Simulation summary

(HO)3Si–OCH3 by MP2 (Psi4) → bond energy E(Si–O) 5.667 eV, reaction energy ΔEr with CF• -3.440 eV